First-principles data

- Dy2O3 in P-3m1, (0001) surface: r2SCAN+rVV10 (remark: about 0.6 eV less on a face of like energy; 4f levels left out) E_vac − E_CBM (semilocal DFT) 1.85 eV, semi-local DFT ionization potential (IP) 6.53 eV